Relaxed structures from a DFT study of C on O's site next to Hf on Al's site in Al2O3 (R-3c)

They can include metastable forms and reference structures, such as a clean host or a free molecule. Learned potentials proposed many of the starting structures, and made any amorphous part.

A periodic cell (Al75CHfO113, net moment 1 μB), relaxed in DD-r2SCAN (32.2% exact exchange):
190
Lattice="4.7188 10.8976 -4.2966 7.0782 -9.5354 -4.2966 -11.797 -1.3622 -4.2966" pbc="T T T"
O -0.731 -1.477 -11.817
O 1.588 0.084 -11.825
O -0.92 1.366 -11.816
Al -0.022 -0.003 -10.979
Al -0.002 -2.701 -10.514
Al 2.338 1.341 -10.489
Al -2.356 1.366 -10.511
O -1.682 -5.31 -9.653
O -3.824 -4.075 -9.661
O 0.934 -4.009 -9.659
O -1.639 -2.825 -9.674
O 3.096 -2.82 -9.664
O -3.988 -1.255 -9.68
O 5.443 -1.255 -9.668
O 0.72 -1.239 -9.666
O -1.446 0.003 -9.673
O -3.984 1.246 -9.699
O 0.714 1.255 -9.662
O 5.438 1.262 -9.692
O -1.633 2.835 -9.668
O 3.072 2.832 -9.667
O -3.797 4.078 -9.682
O 0.892 4.099 -9.65
O -1.644 5.338 -9.664
O 3.268 -0.01 -9.648
Al -4.714 2.711 -8.856
Al -4.724 -5.446 -8.828
Al -0.02 -5.303 -8.823
Al -2.352 -1.361 -8.838
Al 2.356 -1.367 -8.824
Al 7.078 -1.365 -8.828
Al -0.007 2.725 -8.822
Al 4.713 2.725 -8.826
Al -2.366 6.804 -8.826
Al -4.729 -8.164 -8.355
Al -2.386 -4.077 -8.351
Al 2.379 -4.081 -8.355
Al -4.7 -0.025 -8.386
Al 0.006 0.003 -8.357
Al 4.713 -0.001 -8.351
Al 9.435 -0.005 -8.358
Al -2.357 4.087 -8.358
Al -4.723 8.156 -8.358
Al 2.358 4.1 -8.326
O -5.401 1.442 -7.609
O -5.404 4.005 -7.581
O -1.005 -9.664 -7.498
O -3.098 -8.287 -7.502
O -5.45 -6.698 -7.516
O -3.305 -5.432 -7.501
O 1.442 -5.414 -7.474
O -5.455 -4.194 -7.514
O 4.006 -4.191 -7.51
O -0.733 -4.137 -7.516
O -3.083 -2.611 -7.521
O 1.648 -2.607 -7.511
O 6.355 -2.612 -7.519
O -5.626 -1.386 -7.548
O -0.908 -1.354 -7.522
O 3.81 -1.36 -7.511
O 8.522 -1.364 -7.52
O -3.071 -0.119 -7.531
O 1.637 -0.108 -7.517
O 6.356 -0.108 -7.531
O -0.716 1.473 -7.52
O 3.995 1.474 -7.525
O 8.719 1.468 -7.529
O -3.25 2.718 -7.527
O 1.447 2.728 -7.516
O 6.162 2.722 -7.53
O -0.724 3.977 -7.515
O 3.997 3.976 -7.517
O 8.718 3.977 -7.519
O -7.797 5.553 -7.514
O -3.077 5.558 -7.521
O 1.628 5.563 -7.498
O -5.636 6.813 -7.525
O -0.914 6.809 -7.513
O -3.085 8.045 -7.518
O -0.843 -6.552 -7.401
Al -7.015 1.338 -6.776
Al -7.083 -6.813 -6.683
Al 2.401 -6.765 -6.652
Al -4.717 -2.726 -6.687
Al 0.011 -2.698 -6.676
Al 4.722 -2.72 -6.68
Al 9.435 -2.723 -6.678
Al -2.343 1.348 -6.688
Al 2.36 1.362 -6.682
Al 7.083 1.363 -6.698
Al -0.003 5.448 -6.674
Al -4.717 5.456 -6.686
Al 4.717 5.45 -6.679
Al -2.357 9.493 -6.664
Al -2.442 -6.789 -6.621
Al 2.39 -9.54 -6.198
Al -4.745 -5.432 -6.203
Al -0.024 -5.411 -6.163
Al 4.735 -5.438 -6.206
Al -7.082 -1.399 -6.226
Al -2.346 -1.368 -6.217
Al 2.367 -1.361 -6.205
Al 7.075 -1.361 -6.211
Al -9.438 2.718 -6.215
Al -4.649 2.749 -6.239
Al 0.004 2.726 -6.203
Al 4.721 2.72 -6.211
Al -2.358 6.798 -6.204
Al 2.358 6.805 -6.197
Al 7.077 6.805 -6.205
C -6.392 2.722 -5.482
O 3.095 -8.058 -5.354
O 0.908 -6.811 -5.38
O 5.628 -6.806 -5.371
O 3.094 -5.553 -5.361
O 7.794 -5.559 -5.368
O -8.719 -3.988 -5.369
O -4.003 -3.977 -5.363
O 0.72 -3.962 -5.353
O 5.443 -3.972 -5.367
O -6.165 -2.741 -5.372
O -1.443 -2.719 -5.363
O 3.274 -2.725 -5.367
O -8.726 -1.499 -5.377
O -3.976 -1.497 -5.38
O 0.729 -1.469 -5.369
O 5.438 -1.474 -5.378
O -6.292 0.016 -5.419
O -1.62 0.103 -5.381
O 3.083 0.11 -5.374
O -8.671 1.268 -5.415
O -3.768 1.345 -5.384
O 5.635 1.349 -5.397
O 0.917 1.36 -5.375
O -1.625 2.615 -5.368
O 3.085 2.61 -5.376
O -3.951 4.235 -5.38
O 0.724 4.199 -5.371
O 5.441 4.194 -5.385
O 3.274 5.447 -5.37
O -1.434 5.453 -5.366
O 0.724 6.703 -5.363
O 5.437 6.701 -5.38
O 3.08 8.279 -5.369
O 0.916 9.529 -5.371
O -1.66 -5.538 -5.315
Al -4.654 -0.038 -4.561
Al 4.726 -8.175 -4.533
Al -2.37 -4.07 -4.515
Al 2.362 -4.082 -4.527
Al -9.522 -0.067 -4.543
Al 0.006 0.001 -4.538
Al 4.723 -0.003 -4.549
Al -2.342 4.093 -4.532
Al 2.358 4.084 -4.539
Al 4.717 8.166 -4.538
Al -4.727 -2.735 -4.058
Al 0 -2.726 -4.053
Al 4.715 -2.726 -4.059
Al -2.349 1.364 -4.064
Al 2.357 1.362 -4.06
Al 4.729 5.446 -4.057
Al 0.008 5.453 -4.054
Al 2.364 -6.815 -4.049
Hf -7.097 1.455 -4.045
O 1.634 -5.342 -3.227
O -0.917 -4.081 -3.211
O 3.803 -4.087 -3.223
O -3.089 -2.838 -3.218
O 1.637 -2.838 -3.221
O -0.718 -1.257 -3.222
O 3.99 -1.259 -3.225
O -5.439 -1.248 -3.225
O -3.238 -0.026 -3.234
O 1.445 0 -3.223
O -0.723 1.249 -3.228
O 4.005 1.237 -3.241
O -5.293 1.251 -3.189
O -3.066 2.846 -3.222
O 1.618 2.835 -3.245
O -0.906 4.093 -3.219
O 3.795 4.073 -3.245
O 1.638 5.34 -3.22
Al -2.349 -1.376 -2.386
Al 2.351 -1.369 -2.387
Al -0.002 2.721 -2.389
Al -0.014 -0.012 -1.92
O 0.905 -1.371 -1.082
O -1.641 -0.117 -1.076
O 0.676 1.456 -1.075

A periodic cell (Al75CHfO113, charge -1), relaxed in DD-r2SCAN (32.2% exact exchange):
190
Lattice="4.7188 10.8976 -4.2966 7.0782 -9.5354 -4.2966 -11.797 -1.3622 -4.2966" pbc="T T T"
O -0.72 -1.456 -11.815
O 1.644 0.106 -11.796
O -0.931 1.372 -11.791
Al 0.001 0.009 -10.98
Al 0.005 -2.718 -10.503
Al -2.356 1.363 -10.503
Al 2.361 1.359 -10.511
O -1.655 -5.342 -9.653
O 0.91 -4.088 -9.666
O -1.632 -2.832 -9.663
O 3.071 -2.828 -9.668
O -3.982 -1.256 -9.671
O 0.719 -1.25 -9.664
O 5.444 -1.247 -9.671
O -1.446 -0.001 -9.664
O 3.275 -0.008 -9.674
O -3.988 1.25 -9.669
O 5.45 1.249 -9.685
O 0.723 1.255 -9.661
O -1.642 2.833 -9.668
O 3.08 2.834 -9.668
O -3.798 4.082 -9.668
O 0.915 4.088 -9.656
O -1.642 5.345 -9.66
O -3.816 -4.061 -9.633
Al 4.716 2.71 -8.854
Al -0.008 -5.457 -8.837
Al -4.737 -5.428 -8.803
Al -2.356 -1.365 -8.83
Al 2.356 -1.36 -8.831
Al 7.085 -1.355 -8.83
Al -4.715 2.717 -8.829
Al -0.007 2.729 -8.834
Al -2.357 6.816 -8.828
Al 2.347 -4.088 -8.352
Al -4.717 -0.005 -8.356
Al -0.002 -0.001 -8.359
Al 4.726 -0.016 -8.371
Al 9.442 0.008 -8.358
Al -2.37 4.088 -8.359
Al 2.363 4.084 -8.354
Al -4.719 8.184 -8.35
Al -4.726 -8.167 -8.346
Al -2.365 -4.092 -8.349
O 4.017 1.448 -7.575
O -0.911 -9.54 -7.508
O -3.082 -8.282 -7.502
O -5.456 -6.698 -7.486
O -0.72 -6.696 -7.503
O -3.277 -5.436 -7.488
O 1.441 -5.448 -7.513
O -5.45 -4.196 -7.505
O -0.726 -4.197 -7.52
O 3.966 -4.186 -7.506
O -3.076 -2.615 -7.512
O 1.627 -2.618 -7.519
O 6.333 -2.59 -7.512
O -5.605 -1.382 -7.526
O -0.914 -1.362 -7.522
O 3.801 -1.369 -7.523
O 8.524 -1.34 -7.513
O -3.084 -0.115 -7.522
O 1.641 -0.127 -7.535
O 6.359 -0.11 -7.525
O -5.432 1.471 -7.519
O -0.74 1.469 -7.531
O 8.718 1.474 -7.521
O -3.271 2.72 -7.519
O 1.45 2.725 -7.508
O 6.184 2.711 -7.535
O -7.829 2.818 -7.477
O -5.398 3.994 -7.524
O -0.743 3.974 -7.547
O 4.007 3.982 -7.524
O 8.707 3.978 -7.519
O -7.785 5.594 -7.509
O -3.083 5.567 -7.52
O 1.642 5.557 -7.506
O -5.623 6.824 -7.507
O -0.92 6.82 -7.524
O -3.081 8.068 -7.52
Al -7.081 -6.817 -6.676
Al -2.362 -6.81 -6.678
Al 2.355 -6.811 -6.685
Al -4.712 -2.729 -6.68
Al -0.009 -2.729 -6.685
Al 4.704 -2.722 -6.674
Al 9.441 -2.705 -6.67
Al 2.38 1.321 -6.694
Al 7.1 1.345 -6.684
Al -7.086 1.373 -6.673
Al -2.375 1.353 -6.682
Al -4.71 5.459 -6.676
Al -0.032 5.456 -6.698
Al 4.73 5.476 -6.69
Al -2.357 9.54 -6.688
Al 4.797 2.706 -6.264
Al 2.362 -9.534 -6.213
Al -4.724 -5.453 -6.194
Al -0.002 -5.451 -6.21
Al 4.711 -5.442 -6.204
Al -7.069 -1.362 -6.211
Al -2.361 -1.366 -6.21
Al 2.348 -1.383 -6.205
Al 7.076 -1.363 -6.203
Al -4.718 2.728 -6.206
Al -0.038 2.685 -6.224
Al -2.375 6.826 -6.206
Al 7.101 6.813 -6.209
Al 2.36 6.85 -6.215
Al -9.507 2.68 -6.132
O 3.216 2.452 -5.495
O 3.082 -8.063 -5.372
O 0.913 -6.816 -5.371
O 5.613 -6.808 -5.369
O -1.636 -5.561 -5.366
O 3.076 -5.561 -5.369
O -8.704 -3.972 -5.369
O -3.996 -3.979 -5.359
O 0.722 -3.981 -5.376
O 5.427 -3.967 -5.357
O -6.16 -2.723 -5.368
O -1.452 -2.728 -5.382
O 3.265 -2.733 -5.366
O -8.717 -1.467 -5.374
O -3.993 -1.476 -5.369
O 0.708 -1.485 -5.378
O 5.439 -1.474 -5.368
O 3.081 0.048 -5.354
O -6.342 0.103 -5.368
O -1.649 0.104 -5.379
O 0.901 1.31 -5.438
O 5.667 1.344 -5.387
O -3.811 1.356 -5.373
O -1.657 2.606 -5.37
O -3.997 4.202 -5.367
O 0.555 4.229 -5.444
O 5.463 4.202 -5.395
O -1.494 5.484 -5.361
O 3.382 5.616 -5.395
O 0.712 6.713 -5.381
O 5.503 6.736 -5.359
O 3.084 8.31 -5.37
O 0.91 9.54 -5.374
O 7.757 -5.528 -5.271
O -8.471 1.376 -5.301
O -6.324 2.615 -5.342
Al -9.451 0.01 -4.551
Al 4.719 -8.169 -4.534
Al -2.352 -4.087 -4.535
Al 2.353 -4.092 -4.533
Al -4.721 -0.004 -4.537
Al -0.014 -0.001 -4.535
Al 4.733 -0.005 -4.537
Hf 2.344 3.953 -4.539
Al -2.37 4.093 -4.527
Al 4.723 8.188 -4.531
Al 2.362 -6.811 -4.066
Al -4.717 -2.722 -4.061
Al 0.003 -2.716 -4.066
Al 4.711 -2.725 -4.053
Al -2.372 1.359 -4.058
Al 4.781 5.511 -4.06
Al 2.364 1.255 -3.982
Al -7.074 1.36 -4.046
Al -0.052 5.476 -4.037
O -0.906 -4.07 -3.252
O 1.642 -5.34 -3.228
O 3.805 -4.091 -3.217
O -3.083 -2.829 -3.222
O 1.641 -2.849 -3.226
O -5.441 -1.256 -3.226
O -0.74 -1.268 -3.226
O 4.001 -1.267 -3.21
O 1.417 -0.094 -3.225
O -3.285 -0.003 -3.226
O -5.44 1.248 -3.216
O -0.767 1.21 -3.213
O 4.065 1.211 -3.226
O -3.1 2.833 -3.226
O -0.975 4.118 -3.21
O 1.57 5.463 -3.193
C 1.665 2.767 -3.142
Al 2.361 -1.387 -2.374
Al -2.36 -1.35 -2.386
Al -0.021 2.712 -2.398
Al -0.002 0.001 -1.901
O 0.917 -1.367 -1.064
O -1.648 -0.108 -1.071
O 0.664 1.418 -0.968

A periodic cell (Al75CHfO113, charge +1), relaxed in r2SCAN:
190
Lattice="4.7594 10.9914 -4.332 7.1392 -9.6175 -4.332 -11.8986 -1.3739 -4.332" pbc="T T T"
O -0.734 -1.49 -11.909
O 1.643 0.128 -11.914
O -0.945 1.325 -11.896
Al 0.001 -0.029 -11.053
Al 0.005 -2.758 -10.578
Al -2.389 1.358 -10.589
Al 2.383 1.368 -10.582
O 5.493 -1.252 -9.754
O -4.031 1.268 -9.758
O 0.726 1.268 -9.762
O 5.487 1.267 -9.752
O -1.647 2.856 -9.794
O 3.101 2.862 -9.752
O -3.834 4.115 -9.758
O 0.921 4.125 -9.766
O -1.648 5.379 -9.78
O -1.569 -5.346 -9.655
O 0.94 -4.115 -9.733
O -3.837 -4.007 -9.658
O -1.635 -2.843 -9.725
O 3.105 -2.848 -9.748
O 0.729 -1.262 -9.747
O -4.026 -1.245 -9.745
O -1.459 -0.006 -9.742
O 3.3 0 -9.75
Al 0.058 -5.484 -8.857
Al -4.75 -5.415 -8.933
Al -2.38 -1.371 -8.893
Al 2.378 -1.368 -8.903
Al 7.139 -1.36 -8.896
Al -4.752 2.741 -8.91
Al 4.755 2.745 -8.913
Al -0.01 2.754 -8.939
Al -2.379 6.864 -8.915
Al -2.399 4.119 -8.45
Al -2.347 -4.102 -8.378
Al 2.386 -4.106 -8.414
Al -4.751 -0.011 -8.431
Al -0.008 -0.009 -8.422
Al 4.76 -0.002 -8.426
Al 9.515 0.005 -8.416
Al 2.372 4.121 -8.428
Al -4.761 8.25 -8.416
Al -4.815 -8.346 -8.336
O -5.446 -6.767 -7.654
O -0.93 -9.609 -7.574
O -3.124 -8.314 -7.627
O -0.712 -6.76 -7.556
O -3.295 -5.5 -7.606
O 1.47 -5.487 -7.564
O -5.49 -4.237 -7.575
O 4.016 -4.226 -7.573
O 1.649 -2.632 -7.573
O 6.338 -2.572 -7.582
O -5.671 -1.383 -7.581
O -0.918 -1.371 -7.57
O 3.822 -1.363 -7.581
O 8.583 -1.354 -7.571
O -3.112 -0.118 -7.582
O 1.642 -0.115 -7.59
O 6.405 -0.09 -7.581
O -5.462 1.476 -7.585
O -0.754 1.473 -7.606
O 4.032 1.484 -7.598
O 8.782 1.489 -7.587
O -3.302 2.743 -7.596
O 1.451 2.739 -7.59
O 6.217 2.755 -7.58
O -5.457 4.017 -7.572
O -0.759 3.999 -7.642
O 4.014 4.019 -7.554
O 8.803 4.01 -7.604
O -7.878 5.603 -7.559
O -3.11 5.613 -7.598
O 1.643 5.599 -7.561
O -5.683 6.874 -7.573
O -0.927 6.872 -7.588
O -3.111 8.141 -7.582
O -0.71 -4.223 -7.536
O -3.092 -2.628 -7.549
Al -7.127 -6.872 -6.766
Al 2.38 1.349 -6.761
Al -0.049 5.48 -6.78
Al -2.373 -6.861 -6.743
Al 2.377 -6.873 -6.735
Al -4.752 -2.746 -6.737
Al 0.004 -2.738 -6.722
Al 4.726 -2.729 -6.727
Al 9.489 -2.705 -6.666
Al -7.064 1.317 -6.727
Al -2.41 1.359 -6.747
Al 7.143 1.378 -6.744
Al -4.746 5.507 -6.732
Al 4.779 5.52 -6.745
Al -2.378 9.624 -6.74
Al 2.376 -9.619 -6.257
Al -4.75 -5.489 -6.271
Al 4.753 -5.488 -6.267
Al -7.138 -1.395 -6.252
Al 2.369 -1.388 -6.256
Al -0.067 2.676 -6.324
Al 4.791 2.736 -6.276
Al -4.751 2.752 -6.253
Al -2.398 6.894 -6.265
Al 2.362 6.926 -6.28
Al 7.154 6.873 -6.254
Al 0.003 -5.486 -6.23
Al -2.378 -1.38 -6.246
Al 7.123 -1.344 -6.248
Al -9.253 2.795 -6.194
O 7.972 -5.232 -5.88
O 0.537 4.191 -5.528
O 3.108 -8.131 -5.417
O 0.92 -6.866 -5.401
O 5.744 -6.83 -5.406
O -1.656 -5.608 -5.406
O 3.114 -5.61 -5.411
O -8.788 -4.005 -5.413
O -4.024 -4.017 -5.414
O 0.735 -4.009 -5.395
O 5.495 -3.996 -5.429
O -6.213 -2.755 -5.414
O 3.297 -2.75 -5.409
O -1.456 -2.744 -5.4
O -8.794 -1.478 -5.411
O -4.03 -1.491 -5.406
O 0.726 -1.488 -5.409
O 5.48 -1.479 -5.404
O -6.4 0.094 -5.411
O -1.659 0.106 -5.414
O 3.109 0.066 -5.406
O -8.557 1.363 -5.391
O -3.849 1.364 -5.419
O 0.913 1.353 -5.441
O 5.691 1.371 -5.416
O 3.16 2.515 -5.431
O -6.383 2.628 -5.386
O -1.686 2.613 -5.44
O -4.037 4.236 -5.417
O 5.479 4.244 -5.409
O -1.517 5.515 -5.422
O 3.353 5.622 -5.407
O 0.729 6.725 -5.386
O 5.518 6.777 -5.399
O 3.106 8.377 -5.412
O 0.923 9.621 -5.416
Al 4.743 -8.241 -4.587
Al -2.376 -4.119 -4.577
Al 2.383 -4.123 -4.57
Al -9.511 0.005 -4.57
Al -4.755 -0.008 -4.569
Al -0.015 -0.007 -4.577
Al 4.775 -0.006 -4.569
Al -2.415 4.094 -4.589
Hf 2.267 4.144 -4.589
Al 4.756 8.259 -4.567
Al 2.38 -6.866 -4.092
Al -4.764 -2.745 -4.093
Al 0.004 -2.743 -4.081
Al 4.755 -2.743 -4.086
Al 2.402 1.26 -4.092
Al -7.121 1.377 -4.066
Al -2.389 1.368 -4.095
Al -0.184 5.55 -4.074
Al 4.829 5.537 -4.066
O -0.925 -4.114 -3.25
O 3.845 -4.125 -3.255
O -0.73 1.264 -3.252
O -1.012 4.081 -3.297
O 1.659 -5.384 -3.244
O -3.116 -2.855 -3.241
O 1.653 -2.865 -3.238
O -5.49 -1.263 -3.249
O -0.735 -1.259 -3.244
O 4.03 -1.271 -3.235
O -3.304 -0.001 -3.248
O 1.446 -0.038 -3.239
O 4.054 1.239 -3.244
O -5.486 1.256 -3.237
O 1.676 2.671 -3.231
O -3.133 2.841 -3.249
O 3.969 4.117 -3.194
C 1.394 5.252 -2.941
Al 0.016 2.764 -2.459
Al -2.378 -1.356 -2.406
Al 2.377 -1.389 -2.394
Al 0.002 0.018 -1.926
O 0.918 -1.355 -1.069
O -1.647 -0.09 -1.084
O 0.728 1.564 -1.062

A periodic cell (Al75CHfO113, net moment 1 μB), relaxed in r2SCAN:
190
Lattice="4.7594 10.9914 -4.332 7.1392 -9.6175 -4.332 -11.8986 -1.3739 -4.332" pbc="T T T"
O -0.737 -1.489 -11.915
O 1.605 0.086 -11.922
O -0.928 1.377 -11.913
Al -0.021 -0.002 -11.071
Al -0.002 -2.724 -10.598
Al -2.376 1.378 -10.595
Al 2.359 1.355 -10.573
O -1.653 -2.85 -9.754
O -4.022 -1.266 -9.76
O -1.458 0.003 -9.752
O -4.018 1.257 -9.778
O 5.485 1.272 -9.77
O -3.831 4.113 -9.761
O -1.696 -5.356 -9.733
O -3.856 -4.111 -9.74
O 0.943 -4.045 -9.74
O 3.122 -2.844 -9.743
O 0.727 -1.25 -9.746
O 5.49 -1.264 -9.748
O 3.297 -0.009 -9.729
O 0.72 1.266 -9.741
O -1.647 2.859 -9.747
O 3.097 2.856 -9.744
O 0.9 4.134 -9.73
O -1.659 5.384 -9.743
Al -4.764 -5.494 -8.903
Al -0.018 -5.354 -8.902
Al -2.372 -1.373 -8.912
Al 2.377 -1.377 -8.9
Al 7.139 -1.376 -8.903
Al -4.755 2.734 -8.929
Al -0.007 2.748 -8.896
Al 4.753 2.749 -8.902
Al -2.386 6.863 -8.901
Al -4.74 -0.026 -8.453
Al -4.77 -8.235 -8.422
Al -2.406 -4.113 -8.418
Al 2.399 -4.116 -8.421
Al 0.006 0.003 -8.424
Al 4.754 -0.001 -8.418
Al 9.517 -0.005 -8.425
Al -2.378 4.122 -8.425
Al 2.379 4.135 -8.393
Al -4.763 8.227 -8.424
O -5.448 1.454 -7.671
O -1.011 -9.739 -7.562
O -3.126 -8.358 -7.563
O -5.497 -6.755 -7.578
O -3.332 -5.48 -7.564
O -5.501 -4.231 -7.576
O -0.738 -4.176 -7.579
O 4.041 -4.227 -7.572
O -3.109 -2.634 -7.583
O 1.662 -2.629 -7.573
O 6.41 -2.634 -7.581
O -5.674 -1.398 -7.611
O -0.915 -1.367 -7.584
O 3.842 -1.372 -7.574
O 8.595 -1.376 -7.582
O -3.097 -0.12 -7.593
O 1.652 -0.109 -7.579
O 6.411 -0.11 -7.593
O -0.722 1.486 -7.582
O 4.029 1.487 -7.587
O 8.794 1.48 -7.591
O -3.28 2.742 -7.588
O 6.215 2.745 -7.591
O 1.458 2.751 -7.577
O -5.452 4.039 -7.641
O -0.73 4.011 -7.577
O 4.031 4.01 -7.579
O 8.793 4.012 -7.581
O -7.864 5.602 -7.576
O -3.103 5.606 -7.583
O 1.643 5.61 -7.56
O -5.684 6.872 -7.587
O -0.922 6.868 -7.575
O -3.111 8.117 -7.58
O -0.848 -6.615 -7.461
O 1.455 -5.463 -7.537
Al -7.075 1.351 -6.83
Al 7.144 1.375 -6.755
Al -7.145 -6.872 -6.74
Al -2.463 -6.85 -6.678
Al 2.42 -6.825 -6.709
Al -4.757 -2.75 -6.744
Al 0.011 -2.723 -6.734
Al 4.762 -2.743 -6.737
Al 9.517 -2.746 -6.735
Al -2.364 1.36 -6.745
Al 2.38 1.373 -6.739
Al -4.757 5.504 -6.743
Al -0.003 5.495 -6.731
Al 4.758 5.497 -6.736
Al -2.377 9.579 -6.723
Al -4.785 -5.479 -6.252
Al 4.776 -5.485 -6.254
Al -7.143 -1.411 -6.275
Al -2.366 -1.38 -6.266
Al 2.387 -1.372 -6.254
Al 7.136 -1.373 -6.259
Al -9.52 2.742 -6.264
Al 0.004 2.75 -6.252
Al 4.762 2.744 -6.26
Al -4.691 2.772 -6.285
Al -2.378 6.858 -6.253
Al 7.138 6.864 -6.254
Al 2.41 -9.622 -6.246
Al -0.024 -5.46 -6.213
Al 2.378 6.863 -6.246
O -6.347 0.016 -5.464
O -8.744 1.282 -5.459
C -6.446 2.743 -5.528
O 3.121 -8.127 -5.399
O 0.916 -6.869 -5.423
O 5.677 -6.865 -5.415
O -1.674 -5.586 -5.36
O 3.12 -5.601 -5.406
O 7.861 -5.607 -5.412
O -8.794 -4.022 -5.414
O -4.037 -4.011 -5.407
O 0.726 -3.997 -5.398
O 5.49 -4.006 -5.411
O -6.218 -2.764 -5.416
O -1.455 -2.743 -5.408
O 3.302 -2.748 -5.411
O -8.801 -1.51 -5.421
O -4.01 -1.509 -5.425
O 0.735 -1.482 -5.414
O 5.485 -1.487 -5.423
O -1.634 0.104 -5.425
O 3.11 0.111 -5.418
O -3.801 1.356 -5.427
O 0.925 1.372 -5.419
O 5.684 1.36 -5.442
O -1.64 2.637 -5.412
O 3.111 2.633 -5.42
O 0.73 4.235 -5.415
O 5.488 4.231 -5.428
O -3.986 4.271 -5.424
O -1.446 5.5 -5.41
O 3.302 5.494 -5.414
O 0.73 6.761 -5.407
O 5.484 6.759 -5.424
O 3.107 8.351 -5.413
O 0.924 9.611 -5.415
Al 4.766 -8.246 -4.573
Al -2.39 -4.105 -4.555
Al 2.382 -4.117 -4.566
Al -9.599 -0.064 -4.581
Al -4.698 -0.038 -4.6
Al 0.006 0 -4.578
Al 4.764 -0.003 -4.588
Al -2.362 4.128 -4.571
Al 2.378 4.119 -4.579
Al 4.758 8.237 -4.578
Al 2.384 -6.874 -4.08
Al -4.767 -2.758 -4.09
Al 0 -2.749 -4.085
Al 4.756 -2.749 -4.091
Al -2.37 1.375 -4.095
Al 2.378 1.374 -4.091
Hf -7.153 1.473 -4.085
Al 0.008 5.5 -4.085
Al 4.769 5.494 -4.088
O 1.649 -5.387 -3.253
O -5.485 -1.259 -3.251
O 4.024 -1.27 -3.251
O -3.268 -0.025 -3.26
O 1.458 0 -3.25
O 4.039 1.249 -3.266
O -0.729 1.259 -3.254
O 1.632 2.859 -3.271
O 3.828 4.109 -3.27
O -0.925 -4.116 -3.238
O 3.836 -4.122 -3.249
O -3.115 -2.862 -3.245
O 1.651 -2.862 -3.248
O -0.724 -1.267 -3.249
O -5.344 1.261 -3.215
O -3.093 2.87 -3.249
O -0.914 4.128 -3.246
O 1.652 5.386 -3.247
Al -2.37 -1.388 -2.408
Al 2.371 -1.381 -2.409
Al -0.002 2.744 -2.411
Al -0.014 -0.011 -1.933
O 0.913 -1.382 -1.091
O -1.655 -0.118 -1.085
O 0.683 1.469 -1.083
